Calculated properties

amorphous InGaZnO4 of low density (5.53 g/cm³), O atom (bonded to 2 In, 1 Ga and 1 Zn at 1.92 to 2.29 Å), defect-free, quenched sample 2; r²SCAN (remark: such values missed their lab check; a learned potential made the glass); ¹⁷O QCC (C_Q) -1.98 MHz; ηQ 0.88